{"compound": "La2Co3CuGe4", "space_group": "P-4m2", "method": "r²SCAN", "shortest Co–Ge bond length [Å]": 2.38, "shortest Cu–Ge bond length [Å]": 2.50, "shortest La–Ge bond length [Å]": 3.18}
{"compound": "Ti45Se16", "space_group": "C2/m", "method": "r²SCAN", "shortest Ti–Se bond length [Å]": 2.53, "shortest Ti–Ti bond length [Å]": 2.66}
{"compound": "monoclinic K3LaCl6", "space_group": "P21/c", "method": "r2SCAN+rVV10", "shortest La–Cl bond length [Å]": 2.78, "shortest K–Cl bond length [Å]": 3.02}
{"compound": "orthorhombic Sr4GaON3", "space_group": "Pbca", "method": "r²SCAN", "shortest Ga–N bond length [Å]": 1.87, "shortest Sr–N bond length [Å]": 2.49, "shortest Sr–O bond length [Å]": 2.58}
{"compound": "orthorhombic ThSn2", "space_group": "Cmcm", "method": "r²SCAN", "shortest Sn–Sn bond length [Å]": 2.98, "shortest Th–Sn bond length [Å]": 3.24}
{"compound": "SrAg6Zn6", "space_group": "Immm", "method": "r²SCAN", "shortest Zn–Zn bond length [Å]": 2.58, "shortest Ag–Zn bond length [Å]": 2.70, "shortest Ag–Ag bond length [Å]": 2.76, "shortest Sr–Ag bond length [Å]": 3.23}
{"compound": "cubic SrPd4Bi", "space_group": "F-43m", "method": "r²SCAN", "shortest Pd–Pd bond length [Å]": 2.73, "shortest Pd–Bi bond length [Å]": 3.22, "shortest Sr–Pd bond length [Å]": 3.22}
{"compound": "Cu2SF", "space_group": "R-3m", "method": "r²SCAN", "shortest Cu–F bond length [Å]": 1.90, "shortest Cu–S bond length [Å]": 2.31}
{"compound": "cubic Rb4AgPu3O12", "space_group": "Im-3m", "method": "r²SCAN", "shortest Pu–O bond length [Å]": 1.86, "shortest Ag–O bond length [Å]": 2.46, "shortest Rb–O bond length [Å]": 3.05}
{"compound": "hexagonal ScNi6P4", "space_group": "P-6m2", "method": "r²SCAN", "shortest Ni–P bond length [Å]": 2.19, "shortest Sc–P bond length [Å]": 2.73}
{"compound": "trigonal Rb3Zn2MnF9", "space_group": "P-3m1", "method": "r2SCAN+U", "shortest Zn–F bond length [Å]": 2.04, "shortest Mn–F bond length [Å]": 2.12, "shortest Rb–F bond length [Å]": 2.93}
{"compound": "monoclinic Sr6CrRu2O12", "space_group": "C2/m", "method": "r2SCAN+U", "shortest Ru–O bond length [Å]": 1.93, "shortest Cr–O bond length [Å]": 1.94, "shortest Sr–O bond length [Å]": 2.43}
{"compound": "triclinic CaIrBO5", "space_group": "P-1", "method": "r²SCAN", "shortest B–O bond length [Å]": 1.45, "shortest Ir–O bond length [Å]": 1.87, "shortest Ca–O bond length [Å]": 2.24}
{"compound": "SrAlI", "space_group": "R3m", "method": "r2SCAN+rVV10", "shortest Al–Al bond length [Å]": 2.63, "shortest Sr–I bond length [Å]": 3.26}
{"compound": "trigonal Cs3RbCd2Br8", "space_group": "P-3m1", "method": "r2SCAN+rVV10", "shortest Cd–Br bond length [Å]": 2.52, "shortest Rb–Br bond length [Å]": 3.17, "shortest Cs–Br bond length [Å]": 3.42}
{"compound": "TaNb3V8", "space_group": "P3m1", "method": "r²SCAN", "shortest V–V bond length [Å]": 2.50, "shortest Nb–V bond length [Å]": 2.89, "shortest Ta–V bond length [Å]": 2.90}